First-principles data

At the r2SCAN level, Al2GaAs3 in Cc shows a second-order elastic constant C44 of 40.7 GPa, a second-order elastic constant C55 of 40.5 GPa, a second-order elastic constant C66 of 49.6 GPa, a second-order elastic constant C15 of 12.9 GPa, a second-order elastic constant C25 of -12.9 GPa and a second-order elastic constant C35 of 0.0 GPa.
According to r2SCAN+U and HSE06, V2CaO4 in C2221 has a second-order elastic constant C44 of 110 GPa, a second-order elastic constant C55 of 91.3 GPa and a second-order elastic constant C66 of 139 GPa.